orthorhombic Ta2NbGe4Si2(001) surface in C222, 13.4 Å thick by DFT-PBE -> density of states within about 0.2 eV of the Fermi level 0.697 states/eV per atom
L10 CoNi(110) surface, 6.9 Å thick by DFT-r2SCAN -> density of states within about 0.2 eV of the Fermi level 0.922 states/eV per atom, spin polarisation near the Fermi level -72.39 %, largest spin moment on one atom 2.075 μB
monoclinic IrPtSi2(010) surface in P2_1/m, 3.5 Å thick by DFT-PBE -> density of states within about 0.2 eV of the Fermi level 0.523 states/eV per atom
cubic Mg2CeLa in Fm-3m by DFT-PBEsol (remark: doubtful) -> density of states within about 0.2 eV of the Fermi level 3.761 states/eV per atom, spin polarisation near the Fermi level 69.78 %